Crystal & System & Theory & Remark & log10 θeq of the intact molecule at 400 °C, neglecting reactions \\
\hline
a-SiO₂ (4.1 OH/nm²) & MoO2Cl2 adsorbed on a full inhibitor layer of pivalic acid (bound by tBuCOOH + OH* → C5H9O2* + H2O; 2.8 per nm²), less one molecule per cell,, 1.45 nm² supercell, gas pressure 10 Pa & transition-state theory on HSE06-D3(BJ)//r²SCAN+rVV10 & not checked against measurements; one patch of a glass that a learned potential made; the slab has a lower form; with estimated vibrations & -8.0 \\